According to PBEsol, Al₂Ru (P4/mmm) has a resistivity times mean free path, ρλ (in the basal plane) of 9.261 10⁻¹⁶ Ω m² and a resistivity times mean free path, ρλ (along c) of 12.84 10⁻¹⁶ Ω m². According to PBEsol, AlB2-type NbB₂ (P6/mmm) (+1% strain along [0001], no Poisson relaxation) has a resistivity times mean free path, ρλ (in the basal plane) of 5.997 10⁻¹⁶ Ω m², a resistivity times mean free path, ρλ (along c) of 6.047 10⁻¹⁶ Ω m², an energy relative to the unstrained cell of 1.306 meV/atom and a uniaxial stress, positive in tension of 4.650 GPa. According to PBEsol, Pd₃Mo (I4/mmm) (lattice parameters set to NbPd₃ values) has a resistivity times mean free path, ρλ (in the basal plane) of 7.599 10⁻¹⁶ Ω m² and a resistivity times mean free path, ρλ (along c) of 23.02 10⁻¹⁶ Ω m². According to r2SCAN, AlB2-type VB₂ has a resistivity times mean free path, ρλ (in the basal plane) of 7.954 10⁻¹⁶ Ω m² and a resistivity times mean free path, ρλ (along c) of 6.288 10⁻¹⁶ Ω m². According to AM05, Al₃Ag (I4/mmm) has a resistivity times mean free path, ρλ (in the basal plane) of 6.451 10⁻¹⁶ Ω m² and a resistivity times mean free path, ρλ (along c) of 7.311 10⁻¹⁶ Ω m². According to PBEsol, CaC2-type LaC₂ (+2.4% (001) biaxial strain, out-of-plane dimension fixed) has a resistivity times mean free path, ρλ (in the basal plane) of 14.92 10⁻¹⁶ Ω m², a resistivity times mean free path, ρλ (along c) of 9.419 10⁻¹⁶ Ω m², an energy relative to the unstrained cell of 12.66 meV/atom and a mean in-plane stress, positive in tension of 4.824 GPa. At the PBEsol level, Mo₂NP (P6̄m2) shows a resistivity times mean free path, ρλ (in the basal plane) of 10.09 10⁻¹⁶ Ω m² and a resistivity times mean free path, ρλ (along c) of 6.155 10⁻¹⁶ Ω m². At the r2SCAN level, WMoB (P3m1) (on the lattice of WMoC) shows a resistivity times mean free path, ρλ (in the basal plane) of 12.08 10⁻¹⁶ Ω m² and a resistivity times mean free path, ρλ (along c) of 7.776 10⁻¹⁶ Ω m². At the r2SCAN level, Al₂CuIr (P4/mmm) shows a resistivity times mean free path, ρλ (in the basal plane) of 8.612 10⁻¹⁶ Ω m² and a resistivity times mean free path, ρλ (along c) of 14.19 10⁻¹⁶ Ω m². At the r2SCAN level, Al₂Ir (P4/mmm) shows a resistivity times mean free path, ρλ (in the basal plane) of 10.67 10⁻¹⁶ Ω m² and a resistivity times mean free path, ρλ (along c) of 15.92 10⁻¹⁶ Ω m². At the optB88-vdW level, Li (Im3̄m) (under biaxial strain of -3% in the (001) plane) shows a resistivity times mean free path, ρλ (in the basal plane) of 9.328 10⁻¹⁶ Ω m², a resistivity times mean free path, ρλ (along c) of 9.314 10⁻¹⁶ Ω m², an energy relative to the unstrained cell of 0.101 meV/atom and a mean in-plane stress, positive in tension of -0.054 GPa. At the r2SCAN level, gamma-AlTi (P4/mmm) (under biaxial strain of -3% in the (001) plane) shows a resistivity times mean free path, ρλ (in the basal plane) of 7.886 10⁻¹⁶ Ω m², a resistivity times mean free path, ρλ (along c) of 10.28 10⁻¹⁶ Ω m² and a mean in-plane stress, positive in tension of -5.946 GPa. At the PBEsol level, Ti₂CN (R3m) (lattice parameters set to Hf₂CN values) shows a resistivity times mean free path, ρλ (in the basal plane) of 14.30 10⁻¹⁶ Ω m² and a resistivity times mean free path, ρλ (along c) of 14.12 10⁻¹⁶ Ω m². According to PBEsol, Zr2CB (P-3m1) (on the lattice of Zr2CN) has a resistivity times mean free path, ρλ (in the basal plane) of 17.49 10⁻¹⁶ Ω m² and a resistivity times mean free path, ρλ (along c) of 6.376 10⁻¹⁶ Ω m². At the r2SCAN level, face-centered cubic Ir (under biaxial strain of -3% in the (001) plane) shows a resistivity times mean free path, ρλ (in the basal plane) of 3.786 10⁻¹⁶ Ω m², a resistivity times mean free path, ρλ (along c) of 3.270 10⁻¹⁶ Ω m², an energy relative to the unstrained cell of 61.50 meV/atom and a mean in-plane stress, positive in tension of -24.35 GPa. At the PBEsol level, rock-salt ZrN (Fm-3m) (-2.25% biaxial strain in the (001) plane, other dimensions held) shows a resistivity times mean free path, ρλ (in the basal plane) of 6.277 10⁻¹⁶ Ω m², a resistivity times mean free path, ρλ (along c) of 6.547 10⁻¹⁶ Ω m², an energy relative to the unstrained cell of 28.10 meV/atom and a mean in-plane stress, positive in tension of -18.13 GPa. According to r2SCAN, AlB2-type MoB₂ (under 16 GPa pressure) has a resistivity times mean free path, ρλ (in the basal plane) of 5.374 10⁻¹⁶ Ω m² and a resistivity times mean free path, ρλ (along c) of 4.389 10⁻¹⁶ Ω m². At the PBE level, PdCd (P6̄m2) shows a resistivity times mean free path, ρλ (in the basal plane) of 9.902 10⁻¹⁶ Ω m² and a resistivity times mean free path, ρλ (along c) of 11.52 10⁻¹⁶ Ω m². According to PBEsol, hcp K has a resistivity times mean free path, ρλ (in the basal plane) of 21.60 10⁻¹⁶ Ω m² and a resistivity times mean free path, ρλ (along c) of 21.84 10⁻¹⁶ Ω m². According to PBEsol, niccolite (NiAs) (under 15 GPa pressure) has a resistivity times mean free path, ρλ (in the basal plane) of 8.224 10⁻¹⁶ Ω m² and a resistivity times mean free path, ρλ (along c) of 7.597 10⁻¹⁶ Ω m². At the PBEsol level, TiAl3-type Ga₃Nb (lattice parameters set to NbAl₃ values) shows a resistivity times mean free path, ρλ (in the basal plane) of 56.68 10⁻¹⁶ Ω m². At the revPBE level, Ca₂N (R3̄m) (under biaxial strain of +0.75% in the (0001) plane) shows a resistivity times mean free path, ρλ (in the basal plane) of 22.53 10⁻¹⁶ Ω m², a resistivity times mean free path, ρλ (along c) of 303.6 10⁻¹⁶ Ω m², an energy relative to the unstrained cell of 1.125 meV/atom and a mean in-plane stress, positive in tension of 0.982 GPa. At the PBEsol level, NaCl-type LaS (+3% (001) biaxial strain, out-of-plane dimension fixed) shows a resistivity times mean free path, ρλ (in the basal plane) of 12.06 10⁻¹⁶ Ω m², a resistivity times mean free path, ρλ (along c) of 10.71 10⁻¹⁶ Ω m², an energy relative to the unstrained cell of 30.19 meV/atom and a mean in-plane stress, positive in tension of 6.004 GPa. According to r2SCAN, Al₂Cu (P4/mmm) (lattice parameters set to IrAl₂ values) has a resistivity times mean free path, ρλ (in the basal plane) of 9.852 10⁻¹⁶ Ω m² and a resistivity times mean free path, ρλ (along c) of 8.902 10⁻¹⁶ Ω m².